Simulation summary

When Hf6Co16Si7 in Fm-3m is calculated with r²SCAN, the mean Bader basin volume (Hf) is 13.8 Å³, the mean Bader basin volume (Co) is 12.0 Å³ and the mean Bader basin volume (Si) is 12.2 Å³.

We ran r²SCAN on hexagonal Ge1 Ir1 La1 in P6₃/mmc and found that its mean Bader basin volume (La) is 21.5 Å³, its mean Bader basin volume (Ir) is 26.8 Å³ and its mean Bader basin volume (Ge) is 19.3 Å³.

We ran r²SCAN on orthorhombic Ni1 Sc3 Sn2 in Pnma and found that its mean Bader basin volume (Sc) is 13.2 Å³, its mean Bader basin volume (Ni) is 18.7 Å³ and its mean Bader basin volume (Sn) is 34.3 Å³.

When tetragonal Co5 Y4 Zr1 in P4/mmm is calculated with r²SCAN, the mean Bader basin volume (Y) is 15.7 Å³, the mean Bader basin volume (Zr) is 15.1 Å³ and the mean Bader basin volume (Co) is 22.0 Å³.

We ran r²SCAN on Rh4BeSi2 in P4/mmm and found that its mean Bader basin volume (Rh) is 17.2 Å³, its mean Bader basin volume (Be) is 2.1 Å³ and its mean Bader basin volume (Si) is 9.2 Å³.

We ran r²SCAN on beta-DyAl₃ and found that its mean Bader basin volume (Dy) is 17.2 Å³ and its mean Bader basin volume (Al) is 19.7 Å³.

We ran r²SCAN on tetragonal Mn1 Sb2 Ti4 in I4/mcm and found that its mean Bader basin volume (Ti) is 12.2 Å³, its mean Bader basin volume (Mn) is 18.8 Å³ and its mean Bader basin volume (Sb) is 33.0 Å³.

We ran r²SCAN+rVV10 on monoclinic Br4 I2 K2 Ti1 in C2/m and found that its mean Bader basin volume (K) is 22.8 Å³, its mean Bader basin volume (Ti) is 9.5 Å³, its mean Bader basin volume (I) is 46.7 Å³ and its mean Bader basin volume (Br) is 37.6 Å³.

We ran r²SCAN on orthorhombic Ba4 Ga1 Pt3 in Pmm2 and found that its mean Bader basin volume (Ba) is 29.4 Å³, its mean Bader basin volume (Pt) is 34.5 Å³ and its mean Bader basin volume (Ga) is 29.4 Å³.

We ran r²SCAN+rVV10 on triclinic C₂₄H₂₆N₈ in P-1 and found that its mean Bader basin volume (C) is 8.9 Å³, its mean Bader basin volume (H) is 6.5 Å³ and its mean Bader basin volume (N) is 14.9 Å³.

We ran r²SCAN on rhombohedral Al8 Hf1 Sc3 in R3m and found that its mean Bader basin volume (Sc) is 12.6 Å³, its mean Bader basin volume (Hf) is 19.1 Å³ and its mean Bader basin volume (Al) is 19.5 Å³.

When monoclinic La2 Pt1 Si2 in C2/m is calculated with r²SCAN, the mean Bader basin volume (La) is 22.9 Å³, the mean Bader basin volume (Pt) is 27.1 Å³ and the mean Bader basin volume (Si) is 22.9 Å³.